Relaxed structures from a DFT study of these cases:
- cleavage on the (100) plane of CuPd (Pm-3m)
- the (100) surface of CuPd (Pm-3m); cut between atomic planes 1.49 Å apart, with Cu outermost on one side and Pd on the other

They can include metastable forms, forms that only their symmetry keeps from distorting, and reference structures, such as a clean host or a free molecule. Many lattices were held, and may come from another functional. Learned potentials proposed many of the starting structures, and made any amorphous part.

The crystal (CuPd), relaxed in r2SCAN with the lattice free:
{"group": "Pm-3m", "cell": {"a": 2.98}, "sites": [["Cu", "1a", 0, 0, 0], ["Pd", "1b", 0.5, 0.5, 0.5]]}

A slab (6 Cu and 6 Pd atoms), relaxed in r2SCAN with the first 4 atoms held:
12
Lattice="2.98 0 0 0 2.98 0 0 0 28.9" pbc="T T F"
Cu 0 0 12.21
Pd 1.49 1.49 13.7
Cu 0 0 15.19
Pd 1.49 1.49 16.68
Cu 0 0 6.316
Pd 1.49 1.49 7.722
Cu 0 0 9.227
Pd 1.49 1.49 10.723
Cu 0 0 18.158
Pd 1.49 1.49 19.649
Cu 0 0 21.124
Pd 1.49 1.49 22.578

The crystal (CuPd), relaxed in PBEsol with the lattice free:
{"group": "Pm-3m", "cell": {"a": 2.961}, "sites": [["Cu", "1a", 0, 0, 0], ["Pd", "1b", 0.5, 0.5, 0.5]]}

The crystal (CuPd), relaxed in RPBE with the lattice free:
{"group": "Pm-3m", "cell": {"a": 3.046}, "sites": [["Cu", "1a", 0, 0, 0], ["Pd", "1b", 0.5, 0.5, 0.5]]}
